Computed values

ScRuZn5 (space group P4/mmm), (001) biaxial strain, ε = -2.4%
functional: DFT (LDA)
density of states N(E) averaged over approximately E_F ± 0.2 eV: 0.643 states/eV per atom

Ti2CrRu (space group Fm-3m)
functional: DFT-PBEsol
density of states N(E) averaged over approximately E_F ± 0.2 eV: 1.072 states/eV per atom
⟨v_F⟩: 3.522 10⁵ m/s
spin polarisation near the Fermi level: -56.27 %
largest on-site spin moment: 1.437 μ_B

La2RhGa4Ge2 (space group I4/mmm)
functional: DFT-PBEsol
density of states N(E) averaged over approximately E_F ± 0.2 eV: 0.452 states/eV per atom
Hill shear modulus: 49.02 GPa
Young's modulus (Voigt–Reuss–Hill average): 123.1 GPa
C11: 157.9 GPa
C12: 47.72 GPa
C13: 43.34 GPa

Ge3Sn4 (space group P-3m1)
functional: LAK
density of states N(E) averaged over approximately E_F ± 0.2 eV: 0.447 states/eV per atom

ordered Ge1.5Si1.5C (space group Pm), +1.5% (001) biaxial strain, out-of-plane dimension fixed
functional: DFT-r2SCAN
density of states N(E) averaged over approximately E_F ± 0.2 eV: 0.120 states/eV per atom
strain energy: 5.888 meV/atom
average in-plane stress (tensile positive): 3.873 GPa

Cu5Zn2Al (space group I4/mmm)
functional: vdW-DF3-opt2
density of states N(E) averaged over approximately E_F ± 0.2 eV: 0.268 states/eV per atom

PbSiGe2 (space group Amm2)
functional: DFT-PBEsol
density of states N(E) averaged over approximately E_F ± 0.2 eV: 0.093 states/eV per atom

MgPt4PdSb (space group P4/mmm), (001) biaxial strain, ε = -1.5%
functional: SCAN
density of states N(E) averaged over approximately E_F ± 0.2 eV: 0.357 states/eV per atom

Sc4RhCo3 (space group P4/mmm)
functional: DFT-r2SCAN
remark: doubtful: the average over energy may be far from the value at the Fermi level itself, and can even change the other way
density of states N(E) averaged over approximately E_F ± 0.2 eV: 0.418 states/eV per atom

PbCd4S3Se2 (space group I4mm)
functional: DFT-HSE06
density of states N(E) averaged over approximately E_F ± 0.2 eV: 0.047 states/eV per atom

CaPdP (space group P63/mmc), (10-10) biaxial strain, ε = -2%
functional: DFT-PBEsol
density of states N(E) averaged over approximately E_F ± 0.2 eV: 0.634 states/eV per atom
strain energy: 6.981 meV/atom
average in-plane stress (tensile positive): -2.758 GPa

In3Te4 (space group R-3m), uniaxial [1-100] strain of -0.8%
functional: r²SCAN+D3(BJ)
density of states N(E) averaged over approximately E_F ± 0.2 eV: 0.192 states/eV per atom
strain energy: 0.376 meV/atom
uniaxial normal stress (compression negative): -0.505 GPa